| Crystal | Symmetry | System | Method | Result |
|---|---|---|---|---|
| SnPb3O4 | #107 | - | rev-vdW-DF2 | hole mass (harmonic mean over directions) 2.908 m_e |
| Ti2SiGeN4O2 | #1 | -0.5% (001) biaxial strain | PBEsol | lattice constant a 5.138 Å; lattice constant b 5.639 Å; lattice constant c 5.706 Å; density 3.209 g/cm³; mean distance to the nearest neighbour 1.754 Å; shortest distance from Si to its first shell of neighbours 1.648 Å |